| formula | symmetry | case | theory | remark | result |
|---|---|---|---|---|---|
| adsorbate-free Si(111) 2×2 reconstruction with adatoms and rest atoms | - | etch step CHF3(g) → CF2 (on 2 Si) + F (on 1 Si) + H (on 1 Si), with the surface's Si-Si parted (CHF3 breaking its C-F bond), 1.54 nm² slab cell | HSE06-D3(BJ)//r2SCAN+rVV10 | not checked against measurements | adsorption energy before reaction (negative if bound) -0.26 eV; reaction energy (from the separated reactants to the product) -2.85 eV |
| planar-constrained hexagonal h-GaN with 2.08% of the cations replaced by Li and 4.17% by Si | - | zero external stress, random alloy modelled by one Ga₄₅Si₂LiN₄₈ SQS | r2SCAN+rVV10 | not checked against measurements | lattice constant a 3.292 Å; lattice constant c 4.677 Å |
| AlN | No. 186 | interstitial Na at the threading mixed (a+c) dislocation, slip vector 1/3⟨11-23⟩, slip plane (1-100), line sense [0001], minimum-energy core found, single defect in a cell 10.0 Å long along the line | HSE06 on r2SCAN geometries | not checked against measurements | most stable charge state (at the core, Fermi level at mid-gap) 1 e; most stable charge state (in the bulk, Fermi level at mid-gap) 1 e; transition level above the bulk valence band (+1/-1, at the core) 3.07 eV; transition level above the bulk valence band (-1/-3, at the core) 3.74 eV; transition level above the bulk valence band (+1/-1, in the bulk) 5.30 eV |
| interstitial C near the interface of Al2O3 on 4H-SiC(0001) | - | 5.4 Å into the 4H-SiC from interface 2, the C face, (000-1), of 4H-SiC against Al2O3, bonded to 1 C + 2 Si at charge +2, bonded to 4 Si at charge -2 | HSE06 | one site in one model; the defect moves or rebonds away from this site; its depth differs with its charge; this method missed its lab check | transition level above valence band of 4H-SiC (-1/-2) 2.65 eV; transition level below conduction band of 4H-SiC (-1/-2) 0.49 eV; transition level above valence band of amorphous Al2O3 (-1/-2) 5.20 eV; transition level below conduction band of amorphous Al2O3 (-1/-2) 0.23 eV |
| hexagonal GeO₂ | - | yttrium substituting for germanium adjacent to hydrogen in an interstitial position (Y_Ge–Hᵢ), charge 0, atom: O with 1 Ge at 1.71 Å and 1 Y at 2.07 Å, 2.1 Å from the defect | r²SCAN | - | Bader charge of O (ground state) -1.31 e; change in the Bader charge of O (from the perfect crystal) -0.05 e |
| aqueous cleavage of the Si-O bond of Si(CH3)2-O in the ring Si(CH3)2O(SiH2O) (a cluster model of a low-k organosilicate) by water (helped by H3PO4) | - | microsolvated by 3 extra waters, 1 mol/L etchant, associative route | ωB97M-V/SMD//B3LYP-D4 | this method missed its lab check | electronic energy of the reactant complex relative to the separated reactants -30.5 kJ/mol; electronic energy of the first transition state relative to the separated reactants (Si-O forms) -21.4 kJ/mol; electronic energy of the intermediate relative to the separated reactants (adduct) -28.1 kJ/mol; electronic energy of the second transition state relative to the separated reactants (Si-O breaks and 2 H transfers) -16.6 kJ/mol |
| Hf(NH₂)Br₃* → Hf(HBr)(NH)Br₂* on Hf/N-terminated HfN(100) | - | - | harmonic transition-state theory on RPBE//rev-vdW-DF2 | - | log10 of the forward rate constant in s⁻¹ (200 °C) -13.8; log10 of the forward rate constant in s⁻¹ (300 °C) -8.9; log10 of the forward rate constant in s⁻¹ (400 °C) -5.4; log10 of the backward rate constant in s⁻¹ (300 °C) 13.1 |
| hexagonal La₂O₃ | No. 164 | zirconium substituting for lanthanum adjacent to a vacant oxygen site (ZrLa–VO), charge +2, spin 1/2, on the O site with 4 La at a mean 2.39 Å, about C3v symmetry, nucleus: La with 7 O at 2.35 to 2.79 Å, 3.72 Å from the atom with the most spin | DD-PBE0 on HSE06 geometries | hardly checked against measurements for such a metal; the orbital term is left out, and may be large; the isotropic part lacks core polarization | isotropic ¹³⁹La hyperfine coupling a 37.3 MHz; axial ¹³⁹La hyperfine coupling b (A∥ = a + 2b) 3.50 MHz |
| reaction SiH₃Cl* → SiH₃* + Cl* on Si-terminated MnP-type RhSi(011) (axes b < a < c) precovered with 12.6 Si per nm² | - | slab cell with a surface area of 1.58 nm² | RPBE//rev-vdW-DF2 | not checked against measurements; the surface itself rearranges; the search may have missed a lower arrangement of the layer | reaction energy (each species adsorbed separately) -0.83 eV |
| reactant complex of the gas-phase oxidative addition IrCp(CO) + HBr → IrHCpBr(CO) | - | triplet electronic state | ωB97X-D3(BJ) | - | entropy at 298 K and 1 bar relative to the separated reactants -125.0 J/(mol K); total Hirshfeld charge on the first reactant's atoms 0.21 e; net spin population on the first reactant's atoms 1.48 |
| exchange reaction HfH₂(CH₃O)₂(g) + BH₃(g) → HfH₃(CH₃O)(g) + BH₂OCH₃(g) | - | - | collision-limit rate theory on ωB97M-V//ωB97X-D3(BJ) | not checked against measurements; no saddle was found, and the real rate may be far lower; the pair may be trapped as a complex | log10 of an upper bound on the rate constant in cm³ molecule⁻¹ s⁻¹ (100 °C, high-pressure limit) -16.3; log10 of an upper bound on the rate constant in cm³ molecule⁻¹ s⁻¹ (200 °C, high-pressure limit) -14.8; log10 of an upper bound on the rate constant in cm³ molecule⁻¹ s⁻¹ (300 °C, high-pressure limit) -13.8; log10 of an upper bound on the rate constant in cm³ molecule⁻¹ s⁻¹ (400 °C, high-pressure limit) -13.1 |
| gaseous SiMeCl | - | name: chloro(methyl)silicon | G0W0@ωB97X-D3(BJ)//ωB97X-D3(BJ) | - | binding energy of occupied level 1 (counted from the highest, with levels of like energy grouped) 9.1 eV; binding energy of occupied level 2 (counted from the highest, with levels of like energy grouped) 11.9 eV; binding energy of occupied level 3 (counted from the highest, with levels of like energy grouped) 12.2 eV; binding energy of occupied level 4 (counted from the highest, with levels of like energy grouped) 12.9 eV; binding energy of occupied level 5 (counted from the highest, with levels of like energy grouped) 14.7 eV; binding energy of occupied level 6 (counted from the highest, with levels of like energy grouped) 16.3 eV |
| dissociation of adsorbed RuCl₄ into RuCl₃* and Cl* on the Ru/Si-terminated (110) surface of CsCl-type RuSi at a H precoverage of 12.3 nm⁻² | - | slab cell with a surface area of 0.97 nm² | RPBE//rev-vdW-DF2 | the saddle has no imaginary mode on a rigid slab; the layer rearranges into a higher form than its reference, and a lower one may exist; the top lies below the separated reactants or products | energy of the transition state relative to the gas-phase reactant -0.02 eV; energy of the transition state less that on the clean surface, both relative to the gas 1.99 eV |
| reaction Al(EtCp)I2* → Al(EtCp)I* + I* on Al-terminated Ni2Al3(10-11) | - | - | harmonic transition-state theory on r2SCAN+rVV10//rev-vdW-DF2 | the same calculation in rev-vdW-DF2 missed its lab check on barriers | log10 of the backward rate constant in s⁻¹ (300 °C, per site at unit coverages) 9.1; log10 of the reaction probability per collision from the gas (300 °C) 0.0 |
| monoclinic ZrO2 | P21/c | Nb on Zr's site next to Y on Zr's site, charge +1, spin 1/2, about C1 symmetry, nucleus: O with 1 Nb at 1.89 Å, 1 Zr at 2.23 Å and 1 Y at 2.24 Å, 2.86 Å from the atom with the most spin | HSE06 | - | isotropic ¹⁷O hyperfine coupling a -4.80 MHz; axial ¹⁷O hyperfine coupling b (A∥ = a + 2b) -4.22 MHz; quadrupole coupling eQVzz/h of ¹⁷O -0.79 MHz; field-gradient asymmetry η 0.88; net spin on the atom (in its Voronoi cell) 0.023 electrons; net s spin on the atom (in its PAW sphere) 0.001 electrons |
| clean rutile TiO₂(110) | - | ordered monolayer of the amine C6H7N (R-NH2 → RNH2*, R = phenyl), grafting density 2.61 molecules/nm², 1 per simulation cell | rev-vdW-DF2 | not checked against measurements; sensitive to the slab's thickness | reaction energy per molecule (from the uncoated surface and the gas, negative if favourable) -1.58 eV; reaction energy per area (from the uncoated surface and the gas, negative if favourable) -4.1 eV/nm² |
| O at an interstitial site near the interface between the MoS₂ monolayer and its amorphous Al₂O₃ overlayer | - | layer: amorphous Al₂O₃, distance from interface 1: 5.5 Å, bonded atoms: 2 Al + 1 O (charge +1), 3 Al (charge -2) | HSE06+D3(BJ) | one site in one model; not converged with the cell's size; its depth differs with its charge; this method missed its lab check | effective correlation energy U (charge -1) -0.43 eV |
| a-InGaZnO (In:Ga:Zn = 4:1:1) | - | O atom (bonded to 3 In and 1 Zn at 2.02 to 2.28 Å), quenched structure 6, no defects | r²SCAN | such values missed their lab check; a learned potential made the glass | quadrupole coupling C_Q of ¹⁷O 2.76 MHz; field-gradient asymmetry η 0.86 |
| gallium on the arsenic site near the interface of Al₂O₃ on cation-terminated In₀.₅Ga₀.₅As(001) | - | in In₀.₅Ga₀.₅As, 7.9 Å from Al₂O₃/In₀.₅Ga₀.₅As interface 2, lower cation-terminated In₀.₅Ga₀.₅As(001) face, site coordinated by 2 Ga and 2 In | r²SCAN | one site in one model; the same calculation in HSE06 missed its lab check | effective correlation energy U (charge 0) 0.40 eV; effective correlation energy U (charge -1) 0.37 eV |
| 4H-SiC | - | titanium substituting for silicon adjacent to oxygen in an interstitial position (Ti_Si–Oᵢ), 4H polytype, charge -1, spin 1/2, on the quasi-cubic site of Si, about Cs symmetry, nucleus: Ti with 1 O at 1.95 Å and 4 C at 2.03 to 2.08 Å, part of the defect and with the most spin | HSE06 | this charge is never the stable one; sensitive to the k-mesh | net spin on the atom (in its Voronoi cell) 0.473 electrons; net s spin on the atom (in its PAW sphere) 0.006 electrons; net p spin on the atom (in its PAW sphere) 0.021 electrons; net d spin on the atom (in its PAW sphere) 0.375 electrons |
| rhombohedral LaAlO3 | R-3c | F migration by the vacancy mechanism, path: the lowest for long-range travel, on O's site, paired with a vacancy of O, charge +1 | HSE06 | rough, as the host's stress is far from linear; a rival form or path lies close; the pair may not be bound; an unconfirmed saddle; not checked against measurements | lowest principal value of the saddle's elastic dipole less the ground state's orientation average (positive if it expands the crystal) -0.7 eV; middle principal value of the saddle's elastic dipole less the ground state's orientation average (positive if it expands the crystal) 9.3 eV; highest principal value of the saddle's elastic dipole less the ground state's orientation average (positive if it expands the crystal) 18.0 eV |
| Ti₅Si₃ | No. 193 | osmium diffusion by exchange with a vacancy, Ti-substitutional, in a pair with V_Ti, rich limits at Δμi = 0 or zero vacancy formation energy, whichever is reached first, without other compounds | RPBE on r2SCAN geometries | the same calculation in r2SCAN missed its lab check; diffusion in real samples may be far faster | activation energy of diffusion with equilibrium vacancies (Ti-rich) 5.52 eV; activation energy of diffusion with equilibrium vacancies (Si-rich) 4.32 eV |
| polar orthorhombic (Pca21) Hf0.75Zr0.25O2 with Ge on 3.12% of the cation sites | - | stress-free, one quasi-random Hf23Zr8GeO64 cell | LDA | not checked against measurements | lattice constant a 5.197 Å; lattice constant b 4.978 Å; lattice constant c 5.001 Å |
| a-GaZnO (Ga:Zn = 2:1) | - | Ga atom (bonded to 5 O; 2.40 Å from the defect) at interstitial H (charge -1; as a hydroxyl; nearest metals Ga at 2.4 Å, Zn at 2.4 Å, Zn at 2.5 Å, Ga at 3.0 Å and Ga at 3.4 Å) | r²SCAN | not checked against measurements; a learned potential made the glass; metals trap two of the electrons; includes a lasting rearrangement of the glass; without the cell's charged background, about 0.2 eV higher per unit of positive charge; with the core hole its sign may differ | initial-state Ga 1s binding-energy shift (relative to its element's mean in the defect-free film) 0.07 eV; initial-state Ga 1s binding-energy shift (relative to the same atom without the defect) 0.56 eV |
| gaseous Cu(nacnac)(NCMe) | - | name: (acetonitrile)(N,N'-dimethyl-2,4-pentanediiminato)copper | ωB97M-V//ωB97X-D3(BJ) | - | change in the cation's energy on relaxing from the neutral's geometry (the cation is rearranged) -0.54 eV |
| (101) surface of α-cristobalite SiO₂ with a single-silanol density of 4.9 nm⁻² | - | etch step (*O)SiF2(CH3) + HF(g) + H2O(g) → *OH + H2O(g) + SiF3(CH3)(g) (HF breaking the last Si-O back bond, with H2O as the proton's relay), A_cell = 1.63 nm² | RPBE//r2SCAN+rVV10 | r2SCAN+rVV10 missed its lab check on barriers | activation barrier (from the adsorbed state) 1.22 eV; transition-state energy (relative to the separated reactants) 0.37 eV; reverse barrier (from the adsorbed products) 0.99 eV; overall barrier (largest rise from any state to a later one, desorption included) 1.22 eV |
| NO on PF₃/Mo(110) at a precoverage of 3.6 PF₃/nm² | - | slab cell with a surface area of 1.12 nm² | rev-vdW-DF2 | this method missed its lab check on clean surfaces | adsorption energy (negative if bound) -3.79 eV; change in adsorption energy from the clean surface (positive if weaker) 0.04 eV |
| CHCHNH₂* → CHCHNH* + H* on the Al-terminated NiAl(100) surface | - | - | RPBE//rev-vdW-DF2 | - | activation barrier from the adsorbed reactant 1.14 eV |
| a Ga vacancy near the interface of pseudomorphic Al0.25Ga0.75N on GaN(0001) | - | 1.0 Å into the Al0.25Ga0.75N from interface 2, the N face, (000-1), of GaN against Al0.25Ga0.75N, at a site bonded to 4 N | HSE06 | one site in one model; this method missed its lab check | isotropic N-14 hyperfine coupling of the atom with the most spin (charge state 0) 11.7 MHz |
| bare InN(0001)-2×2 surface with In adatoms | - | reaction Al(CH3)3(g) → Al(CH3)2* + CH3* (dissociative adsorption; Al(CH3)2 goes to the In rest atom and CH3 to the In adatom) at an adatom and the nearest rest atom (bare In and bare In), in-plane supercell area 1.30 nm² | rev-vdW-DF2//r2SCAN+rVV10 | r2SCAN+rVV10 missed its lab check on barriers | activation barrier (largest rise from a minimum to a saddle) 0.35 eV; reverse barrier (from an intermediate) 0.13 eV; overall barrier (largest rise from any state to a later one) 0.36 eV |
| polar orthorhombic (Pca21) Hf0.5Zr0.5O2 with Al on 6.25% of the cation sites and H on 3.12% of the anion sites | - | stress-free, one quasi-random Hf15Zr15Al2O62H2 cell | r2SCAN+rVV10 | - | effective coordination number of Al 5.3; mean bond length of Al 1.919 Å; effective coordination number of Hf 6.6; mean bond length of Hf 2.120 Å; effective coordination number of Zr 6.6; mean bond length of Zr 2.136 Å |
| o-HfO₂ | No. 29 | silicon substituting for hafnium (SiHf), total magnetic moment 1 μB for q = +1 and 0 μB for q = 0 | DD-r2SCAN | - | mass-weighted displacement ΔQ between the charge states (+1/0) 4.44 amu^½ Å; largest displacement of an atom between the charge states (+1/0) 0.37 Å |